Simulation summary

[MACE-MPA-0 (machine-learned potential)] 2H-SiC, started as wurtzite: ΔE relative to P3m1 = 6.62 meV atom⁻¹